Calculated properties

| formula | symmetry | system | theory | remark | formation energy per atom [eV atom⁻¹] |
|---|---|---|---|---|---|
| CdHg2Se2Te | Cmc21 | - | HSE06 | doubtful: it includes the strain energy of another functional's geometry | -0.42 |
| tetragonal CdZnLa4As8 | I-42m, No. 121 | - | r2SCAN-L | doubtful: it includes the strain energy of another functional's geometry | -1.02 |
| monoclinic Al4Ga6P8SbAs | Pm, No. 6 | - | PET-OMat-S (machine-learned potential) | - | -0.44 |
| monoclinic Bi2Au2AgK2Fr | C2/m, No. 12 | - | PET-MAD-S 1.6 (machine-learned potential) | - | -0.42 |
| triclinic In2Te3 | P1, No. 1 | nanosheet, number of layers: 1 | HSE06+D3(BJ) | doubtful: it includes the strain energy of another functional's geometry | -0.19 |
| orthorhombic WNbSe4 | Pmma, No. 51 | - | optB88-vdW | - | -0.72 |
| Na3LiCa4Tl4Sn4 | P-43m | - | HSE06 | - | -0.38 |
| tetragonal Ca2SrBa3 | P4/mmm, No. 123 | - | HSE06 | doubtful: it includes the strain energy of another functional's geometry | 0.02 |